silicon substituting for gallium near the interface of amorphous SiO₂ on amorphous InGaZnO₄ (1.8 Å from interface 2 in a-InGaZnO₄, coordinated by 5 O) was studied in HSE06 (remark: one site in one model; shallow levels aren't counted), where its most stable charge state over the full EF range of the a-InGaZnO₄ bandgap equals 1 e.